DFT results

formula	case	method	remark	result
bare C54-TiSi2(001)	surface Ti atom (bonded to 8 Si, and to Cl of the adsorbate; level with the adsorbate-free surface's top heavy atom; one of 2 alike) beside reacted SiMe2Cl2 (split into C2H6ClSi (on Si and Ti) and Cl (on Ti)), coverage 0.64 per nm²	r2SCAN ΔSCF on r2SCAN+rVV10 geometries	its lab check passed, but had no case like this; the thin slab distorts; the surface is metastable, as it has a lower form; other products may be lower	ΔBE(Ti 2p3/2) vs. the substrate peak 0.63 eV; Ti 2p3/2 XPS shift due to initial-state effects, measured from the substrate's own peak 1.05 eV; final-state term of ΔEB(Ti 2p3/2) relative to the substrate peak -0.42 eV
hydroxylated anatase TiO2(001), with 4.7 terminal OH per nm²	Ti atom (in C6H15O3Ti; bonded to 3 O, and to 2 O of the surface) of the adsorbed product of the step O-H* + Ti(OEt)4 → O-Ti(OEt)3* + EtOH, coverage 0.78 per nm²	HSE06 ΔSCF on r2SCAN+rVV10 geometries	its lab check passed, but had no case like this; the real surface's full reconstruction is left out; the product may have lower forms; less sure for a transition metal in a compound	ΔBE(Ti 2p3/2) vs. the substrate peak -0.72 eV
bare TiN(100)	surface Ti atom (bonded to 5 N, and to N of the adsorbate; level with the adsorbate-free surface's top heavy atom; one of 3 alike) beside the adsorbed product of the step ZrCp(NMe2)3 → Zr(C5H5)(NMe2)2* + NMe2*, coverage 0.86 per nm²	r2SCAN ΔSCF on r2SCAN+rVV10 geometries	its lab check passed, but had no case like this; the program warned about the relaxation's electronic state; the product may have lower forms	ΔBE(Ti 2p3/2) vs. the substrate peak 0.11 eV; Ti 2p3/2 XPS shift due to initial-state effects, measured from the substrate's own peak 0.14 eV; final-state term of ΔEB(Ti 2p3/2) relative to the substrate peak -0.03 eV